Simulation summary

## CsNa2Hg2F7 [I4/mmm]
r2SCAN results
in-plane (ab) hole effective mass: 0.61 m₀

## KTlSiS3 [C2/m]
r2SCAN+rVV10 results
hole effective mass along b: 0.45 m₀
hole mass 7° off [10−1]: 2.3 m₀
hole mass 15° off [101]: 2.8 m₀

## CaMg5P4 [P-3m1]
r2SCAN results
in-plane (ab) hole effective mass: 1.3 m₀
hole eff. mass (c direction): 0.19 m₀

## NaMgNiIO6 [P312]
r2SCAN results
in-plane (ab) hole effective mass: 11 m₀

## BiNF3 [C2/c]
r2SCAN results
effective mass of holes at 11° to the a-axis: 2.5 m₀
hole mass 11° off the ab-plane normal: 3.9 m₀
hole effective mass along b: 6.6 m₀

## Rb2K3TcO6 [C2/m]
r2SCAN results
hole mass 7° off [10−1]: 6.1 m₀
hole mass 7° off [101]: 12 m₀
hole effective mass along b: 30 m₀

## UBr2Cl2 [C2/m]
r2SCAN+rVV10 results
hole effective mass along b: 8.2 m₀
hole effective mass along a: 15 m₀

## RaLuF5 [C2/c]
r2SCAN results
hole mass 7° off [10−1]: 16 m₀
hole mass 9° off [101]: 28 m₀